Simulation summary

| Crystal | Symmetry | Functional | DOS at EF [per eV per atom] |
|---|---|---|---|
| Ti5RhIr4 | P4/mmm | r²SCAN | 0.94 |
| La2Cu4Ge3Si | P-4m2 | r²SCAN | 0.35 |